Simulation summary

According to hybrid DFT (HSE06), VGaRu2 in P4/mmm, #123 has a lowest optical phonon at the zone centre (negative if imaginary) of 133.7 cm⁻¹.